Computed values

NiLa2O5 [P2_1/c] by r2SCAN+U (remark: the magnetic order is undecided) => maximum on-site magnetic moment 1.42 Bohr magnetons, saturation magnetization 0.00 T, unsigned degree of spin polarisation at EF 0.00 %, energy by which FM order is favored over the best competing order -3 meV per magnetic atom
RbCuCoO2 [P21] by r2SCAN+U => theoretical density 4.25 g/cc
TiCa3O5 [P-1] by r2SCAN => theoretical density 3.52 g/cc, energy relative to competing phases 86 meV per atom, cohesive energy per atom 6.06 eV per atom
Sn5Al9Ca [P3] by r2SCAN => formation energy from the elements 0.03 eV per atom